Task: estimate the RPBE//rev-vdW-DF2 result for Ir(acac)(CO)2* → Ir(acac)(CO)* + CO* on Ir(211) with 6.6 CH3 nm⁻² preadsorbed (1.82 nm² cell, acac: acetylacetonate).
Answer: apparent activation energy relative to the gas-phase reactant 2.54 eV and difference in gas-referenced transition-state energy between the covered and clean surfaces (covered − clean) 4.53 eV

Q: What does r2SCAN+rVV10//rev-vdW-DF2 give for the reaction [CoCl2]2(g) + 8 SiHCl3(g) → Co2Si(s) + 7 SiCl4(g) + 4 H2(g) (remark: this method missed its lab check, putting depositions too far uphill)?
A: The reaction energy from total electronic energies is -4.60 eV, the ΔrG at 200 °C, pi = 1 bar for every gas is -4.72 eV, the ΔrG at 300 °C, pi = 1 bar for every gas is -4.72 eV and the ΔrG at 400 °C, pi = 1 bar for every gas is -4.72 eV.

Task: estimate the DD-PBE0 on HSE06 geometries result for P on N's site next to interstitial N in wurtzite GaN (P63mc) (charge 0, spin 1/2, about Cs symmetry, nucleus: Ga with 4 N at 1.90 to 1.94 Å and 1 P at 2.67 Å, 2.67 Å from the atom with the most spin, mean of 2 alike) (remark: the isotropic part lacks core polarization).
Answer: isotropic hf interaction constant a of ⁶⁹Ga 44.9 MHz and ⁶⁹Ga anisotropic hyperfine parameter b (A∥ = a + 2b) 7.68 MHz

Task: estimate the LAK on r2SCAN geometries result for an O atom (bonded to 3 In; 2.35 Å from the defect) at interstitial H (charge +1; as a hydroxyl; nearest metals In at 2.7 Å, In at 2.7 Å, In at 2.7 Å, In at 3.2 Å and In at 3.8 Å) in amorphous form of In2O3 (remark: such values missed their lab check; a learned potential made the glass; the structure isn't a minimum in HSE06).
Answer: ¹⁷O QCC (C_Q) 4.84 MHz

Task: estimate the PBEsol on HSE06 geometries result for a substitutional sulfur impurity at the oxygen site next to a substitutional carbon impurity at the oxygen site in β-gallia (C2/m) (charge +1, spin 1/2, on the O site with 3 Ga at a mean 1.91 Å and the O site with 3 Ga at a mean 1.91 Å, about C1 symmetry, nucleus: O with 3 Ga at 1.84 to 1.92 Å, 2.9 Å from the atom with the most spin) (remark: this charge is never the stable one).
Answer: a_iso(¹⁷O) -11.2 MHz, axial component of the ¹⁷O hyperfine tensor, (A∥ − A_iso)/2 -5.45 MHz, ¹⁷O nuclear quadrupole coupling e²Qq/h 6.48 MHz and N↑ − N↓ in the atom's Voronoi cell 0.033 electrons

Q: What does HISS + transition-state theory with r2SCAN prefactors give for H_i defect in amorphous In-Zn oxide, cation ratio In:Zn = 1:2 (156-atom sample no. 6) (remark: a learned potential made the glass; the activation energy is too high, to judge by measurements)?
A: The log10 of the diffusion pre-exponential factor D0 in cm²/s, charge state +1, 100 to 400 °C is -0.3.

Q: What does RPBE//r2SCAN+rVV10 give for the reaction Sn* + 4 F* + 2 HI(g) → Sn vacancy + SnF2I2(g) + 2 HF(g) at a top Sn atom (originally bonded to 5 O and 1 F) on fluorinated rutile SnO2 (110) facet with 9.3 × 10¹⁴ F atoms/cm² (1.29 nm² cell) (remark: r2SCAN+rVV10 missed its lab check on which materials etch; sensitive to the slab's thickness)?
A: The overall reaction energy per atom removed is 1.32 eV.

Task: estimate the LAK on r2SCAN geometries result for an In atom (neighbours O at 2.15, 2.16, 2.18, 2.26, 2.28 and 2.31 Å; nearest metal In at 3.14 Å; 2.4 Å from the defect) at an O vacancy with one H 4.2 Å away (charge 0; as H on metal; the missing O was bonded to 1 In and 2 Ga; the metals nearest to the vacant site are In at 1.9 Å, Zn at 2.0 Å, In at 2.4 Å, In at 2.5 Å and Ga at 3.4 Å) in amorphous oxide with a metal composition of In:Ga:Zn = 4:1:1 (remark: not checked against measurements; a learned potential made the glass; the structure isn't a minimum in HSE06; the isotropic part lacks core polarization; this form is never the stable one in HSE06).
Answer: A_iso(¹¹⁵In) -38.3 MHz, smallest-magnitude principal value of the ¹¹⁵In hyperfine tensor -36.9 MHz, second-strongest principal hyperfine coupling to the indium-115 nucleus -38.4 MHz and principal value of A(¹¹⁵In) with the largest magnitude -39.8 MHz

Q: What does DFT-r2SCAN give for Sn on In's site near the interface of amorphous HfO2 on amorphous In3GaZn2O8 (2.4 Å into the amorphous In3GaZn2O8 from interface 2, at a site bonded to 6 O, Fermi level at the VBM of amorphous In3GaZn2O8, against grey Sn and tetragonal In) (remark: one site in one model; not checked against measurements)?
A: The formation energy (q = +1) is -1.51 eV.

Q: What does PW6B95-D3(BJ)//ωB97X-D3(BJ) give for the gas-phase oxidative addition Ru(acac)2(CO) + N2H4 → Ru(acac)2(NH2)2(CO) (acac: acetylacetonate) (remark: the same calculation in ωB97M-V missed its lab check on activation energies; spin-contaminated)?
A: The H(TS) − ΣH(isolated starting reactants) at 298 K for step 1 of 2 on the singlet path is 18.4 kJ mol⁻¹.

Task: estimate the DFT-r2SCAN result for Al on Y's site next to a vacancy of O in cubic Y2O3 (Ia-3) (in its lowest form at each charge) (remark: the supercell may bias an open shell's anisotropy; not checked against measurements).
Answer: minimum dE_f/dε over defect orientations for biaxial tensile strain in the (001) plane, q = +1, EF at the VBM 122 meV/%, biaxial strain coefficient of the defect formation energy ((001) plane, tensile positive), highest value over all orientations, charge state +1, Fermi energy at the valence-band edge 144 meV/%, lowest slope of formation energy vs. tensile strain among defect orientations, uniaxial stress along [110], charge +1, Fermi level at the valence band maximum 23 meV/% and upper limit over orientations of the formation energy vs. tensile strain slope, uniaxial stress along [110], charge +1, Fermi energy at the valence band edge 75 meV/%

Task: estimate the DFT-r2SCAN result for zinc interstitial migration in tantalum mononitride (TaN) (P-62m).
Answer: net atomic charge of Zn from Bader analysis, lowest-energy state -0.60 e, m_Zn, lowest-energy state 0 μ_B, ΔV_rel (ground state) 17.4 Å3, shortest Zn–N interatomic distance in the most stable configuration 1.96 angstrom and shortest Zn–Ta interatomic distance in the most stable configuration 2.32 angstrom

Q: What does r2SCAN+rVV10 give for the etch step *NH + HCl(g) → Cl (on 2 Mo) + *NH-H (HCl splitting its H-Cl bond; once the site has reacted with 1 HCl) on Mo2N(001) (β phase, bare surface) (1.44 nm² cell) (remark: r2SCAN+rVV10's magnetism here may be an artefact; the saddle covers only a later part of the step; the surface is metastable, as it has a lower form)?
A: The interatomic N-H distance in the activated complex (bond made by the reaction) is 1.34 angstrom, the r(Cl-H) at the TS, bond broken is 5.81 angstrom and the lower bound on ν‡, the imaginary frequency at the saddle point is 1056 cm⁻¹.

Task: estimate the r2SCAN-D4/SMD//B3LYP-D4 result for the Ta–O bond-breaking step in the wet etching of Ta2O5 (modeled by the TaO(OH)2-OTaO(OH)2 cluster) by aqueous HO2⁻ with retention of the etchant's O–O bond (3 further explicit waters, etchant at 1 mol/L, a path on which the metal first binds the new group) (remark: this method missed its lab check; includes the metal's uptake of water; the metal may hold too few waters; forms with a further bridge, which can be much lower, were left out).
Answer: free energy of TS4 (2 hydrogen transfers) relative to the isolated reactants at 25 °C -122.3 kJ mol⁻¹, Gibbs energy of the fourth intermediate relative to the separated reactants, with the bond whole and a new group other than water on the metal, 25 °C -158.4 kJ mol⁻¹ and relative free energy of the product complex (PC) at 25 °C, with the sum of the isolated reactants set to zero -135.6 kJ mol⁻¹

Task: estimate the r2SCAN+rVV10 result for the reaction H2O(g) → OH* + H* (dissociative adsorption; OH goes to the Al atom and H to the Sb atom) at two bonded surface atoms (bare Al and bare Sb) on unpassivated clean AlSb(110) surface (1.61 nm² cell).
Answer: ZPE contribution to the surface reaction barrier Ea, referenced to the adsorbed reactant -0.19 eV, ZPE(TS) − ZPE(separated reactants) -0.09 eV, ZPE contribution to the adsorption energy of the precursor state before reaction 0.10 eV and zero-point vibrational contribution to the energy of reaction, with the separated reactants as the zero of energy and the product as the final state -0.05 eV

Task: estimate the DFT-r2SCAN result for GeTe (R3m) (polar rhombohedral structure, in biaxial tension in (0001), equal strains in the plane, free along its normal) (remark: past the first instability in r2SCAN).
Answer: average biaxial true stress at 15% equibiaxial strain 7.97 GPa and average biaxial true stress at 16% equibiaxial strain 8.24 GPa

Q: What does PBEsol on r2SCAN geometries give for titanium diffusion by exchange with a vacancy in divanadium nitride (V2N) (P-31m) (on V's site, paired with a vacancy of V) (remark: not checked against measurements)?
A: The binding energy of the solute–vacancy pair (positive values mean binding) is 0.01 eV.

Q: What does DFT-r2SCAN give for O substituting for N at the Σ3 (112)[1-10] symmetric tilt grain boundary in rock-salt TiN (substituting on the most open N site, one solute atom per 0.88 nm²) (remark: not checked against measurements)?
A: The energy of the segregated solute minus that of the solute on a substitutional site in bulk TiN is -0.50 eV.

Q: What does DFT-HSE06 give for O-vacancy defect near the interface of an amorphous Y2O3 film on amorphous SiO2 (3.7 Å into the amorphous Y2O3 from interface 1, at a site bonded to 3 Y) (remark: one site in one model)?
A: The integrated spin density in charge state +2 is 0.00 μ_B and the minimum yttrium–yttrium separation across the vacancy in the +2 charge state is 3.67 angstrom.

Task: estimate the r2SCAN+rVV10 result for SiMe3(NMe2) adsorbed on bare Si(111), with adatoms and rest atoms (2×2) (coverage 0.65 per nm², intact).
Answer: d_min(N_ads-Si_surf) 1.96 angstrom, largest change in Si-N bond length on adsorption 0.126 angstrom, largest change in C-N bond length on adsorption 0.044 angstrom and largest change in Si-C bond length on adsorption -0.016 angstrom

Q: What does rev-vdW-DF2 give for a bilayer of GaSe-type In2SeTe (Se-In-In-Te from the bottom) in AbbA BaaB stacking (sites lettered from the bottom, anions in capitals) (remark: not checked against measurements; sensitive to the choice of valence shells)?
A: The vertical separation between the closest atomic planes of neighboring layers is 3.185 angstrom.

Task: estimate the rev-vdW-DF2 result for the dissociation of adsorbed AlF3 into adsorbed AlF2 and F on Rh(100) (remark: this method missed its lab check).
Answer: forward activation barrier from the adsorbed reactant 0.88 eV and apparent activation energy relative to the gas-phase reactant -0.45 eV

Q: What does PBE0-D3(BJ)//ωB97X-D3(BJ) give for the reactant complex of the gas-phase protolysis Sc(Me-amd)Cp2 + N2H4 → Sc(Me-amd)(NH2NH)Cp + CpH (singlet; Me-amd: N,N'-dimethylacetamidinate) (remark: not checked against measurements)?
A: The H_rel (298 K, separated reactants as zero) is -34.2 kJ mol⁻¹.

Q: What does r2SCAN on HSE06 geometries give for copper at an interstitial site next to a substitutional silicon impurity at the hafnium site in monoclinic hafnium dioxide (charge +2, spin 1/2, about C1 symmetry, nucleus: Hf with 7 O at 2.04 to 2.26 Å, 3.97 Å from the atom with the most spin) (remark: hardly checked against measurements for such a metal; the isotropic part lacks core polarization)?
A: The Hf-177 isotropic HFCC is 2.30 MHz and the ¹⁷⁷Hf anisotropic hyperfine parameter b (A∥ = a + 2b) is 0.84 MHz.